{"formula": "InGaTeS", "sg": "Pm", "case": "Pm atomic arrangement with 0% mixed pairs", "xc": "DFT-LDA", "remark": "doubtful: it includes the strain energy of another functional's geometry", "relative energy vs. the Pm ordering with 100% heteroatomic pairs [meV per atom]": 9.438}